Computed values

Hf3Sc3Au8 (No. 38) by OFR2 (remark: doubtful: it includes the strain energy of another functional's geometry) => Sc3Au4–Hf3Au4 mixing energy (I4/mmm endmembers as reference) 17.79 meV atom⁻¹
HfSc5Au8 (No. 65) by r2SCAN => Sc3Au4–Hf3Au4 mixing energy (I4/mmm endmembers as reference) 25.67 meV atom⁻¹